Mn2Fe2Co3Ni9 (Pmm2) by PBEsol → compression modulus 212 GPa
Ti5Ni3 (Im-3m) by EAM (force field) → compression modulus 120 GPa
Ti2AgAu3 (Imma) by PET-OMat-S (machine-learned potential) → compression modulus 119 GPa
CsLiCdSe2 (I-4m2) by PBEsol → compression modulus 25 GPa
Rb3TaS2Se2 (Fmm2) by PBEsol → compression modulus 17 GPa
Cs3Al2GaBi3H3 (R3) by r²SCAN → compression modulus 24 GPa
MgNi5Te6 (P-31m) by MACE-MPA-0 (machine-learned potential) → compression modulus 81 GPa
LaRu2Sb2 (I4/mmm) by PBEsol → compression modulus 122 GPa
CoPdNi2 (I-4m2) by EAM (force field) → compression modulus 160 GPa
Co3In2O8 (C2/m) by PET-OMat-S (machine-learned potential) → compression modulus 165 GPa
In2Ga2TeSe2S (Pm) by PET-OMAD-S+D3(BJ) (machine-learned potential) → compression modulus 34 GPa
Rb3NbSe2Te2 (Fmm2) by HSE06 → compression modulus 12 GPa
MgZrN2 (R-3m) by PET-OMat-S (machine-learned potential) → compression modulus 173 GPa
SrNi2Zn3 (Cmcm) by SevenNet-l3i5 (machine-learned potential) → compression modulus 76 GPa
BaPdCuGa2 (P4/nmm) by PBEsol → compression modulus 60 GPa
TiSiC2 (R3m) by PBEsol → compression modulus 191 GPa
Sc4ZrCu5 (P4/mmm) by MACE-MPA-0 (machine-learned potential) → compression modulus 84 GPa
Ti3MoCo2 (P4/mmm) by EAM (force field) → compression modulus 138 GPa
LuAlTa2O8 (P2) by PBEsol → compression modulus 194 GPa
Ba2ScTiO6 (Fm-3m) by MACE-MPA-0 (machine-learned potential) → compression modulus 139 GPa
Sb2Te3Se2 (Cm) by r2SCAN+D3(BJ) → compression modulus 12 GPa
SrAu2SiTe3Se (P1) by r²SCAN → compression modulus 23 GPa
Hf2Zr4Pt3AuNi2Al6 (Cm) by SevenNet-l3i5 (machine-learned potential) → compression modulus 137 GPa
Ti2Ni2Al (P4/mbm) by SevenNet-l3i5 (machine-learned potential) → compression modulus 150 GPa
Zn2HgIn3P3S3 (Cm) by PET-MAD-S 1.6+D3(BJ) (machine-learned potential) → compression modulus 66 GPa
ZrTaIr2 (P4/mmm) by PET-OMAD-S (machine-learned potential) → compression modulus 222 GPa
TiIrO4 (I41md) by PBEsol → compression modulus 260 GPa
Sn2Ge3Se4Te (Cm) by PBEsol → compression modulus 43 GPa
K2NaAu3C6 (C2/m) by PET-OMat-S (machine-learned potential) → compression modulus 35 GPa
PbGeSi14C4 (P1) by PET-MAD-S 1.6 (machine-learned potential) → compression modulus 108 GPa
MnVSn2Se8 (P-1) by r2SCAN+rVV10 (remark: not the ground state) → compression modulus 37 GPa
CoPtCu (I4mm) by EAM (force field) → compression modulus 173 GPa